Calculated properties

Sn2Si3C2Ge3 (P1), neutral C vacancy (next to 1 Si), 30-atom cell | PBE | density of states within about 0.4 eV of the Fermi energy: 0.202 states/eV per atom
trigonal FeCoNi (No. 156) | PBEsol | density of states within about 0.4 eV of the Fermi energy: 1.259 states/eV per atom | spin polarization near the Fermi level: -44.33 % | largest on-site spin moment: 2.303 Bohr magnetons
monoclinic LiMoN<sub>2</sub> (No. 8), +2% biaxial strain in the (10-10) plane, indexed on the ordered cell | PBE (remark: doubtful) | density of states within about 0.4 eV of the Fermi energy: 0.524 states/eV per atom
Ta2NbIr (Fm-3m), Pd substituting for Ir, 25% Pd | SCAN | density of states within about 0.4 eV of the Fermi energy: 0.575 states/eV per atom
trigonal Ge<sub>3</sub>Si<sub>3</sub>C<sub>2</sub> (No. 156) | MS2 | density of states within about 0.4 eV of the Fermi energy: 0.106 states/eV per atom
rhombohedral In<sub>2</sub>Ga<sub>2</sub>SbAsBi<sub>2</sub> (No. 160) | PBE+D3 | density of states within about 0.4 eV of the Fermi energy: 0.136 states/eV per atom
MoPt2Si3 (Pmc21), Ge substituting for Si (next to 1 Mo, 5 Pt and 2 Si), 1 in 12 | PBE | density of states within about 0.4 eV of the Fermi energy: 0.223 states/eV per atom
monoclinic GeSi<sub>3</sub>C<sub>3</sub>Sn (No. 8), P-on-Si substitution (next to 4 C), x_P = 16.7% | PBEsol | density of states within about 0.4 eV of the Fermi energy: 0.179 states/eV per atom